PET-OMat-S (machine-learned potential) run on (110) Pb2MgSeTe2 surface (I4mm, no. 107), 9.4 Å thick finished: surface energy per unit area = 0.17 J/m2
vdW-DF2 run on (11-20) CuCrS2 surface (R3m, no. 160), 6.9 Å thick (remark: doubtful: it includes the strain energy of another functional's geometry) finished: surface energy per unit area = 0.67 J/m2